Cs2KRbTe2 [P-4m2] by MACE-MPA-0 (machine-learned potential) => mixing energy relative to CsRbTe and CsKTe in the F-43m structure 0.073 meV per atom
ordered YSb0.2P0.8 [Immm, orthorhombic] by OFR2 => calculated electronic band gap 0.00 eV
Li7TaO6 (lithium tantalum oxide) [R3, rhombohedral], biaxially strained by -0.75% in the (11-20) plane by PBEsol => static dielectric constant κ 12.6
ordered Si0.25Ge0.75 [I-42d, tetragonal] by v2-sregTM => calculated electronic band gap 0.62 eV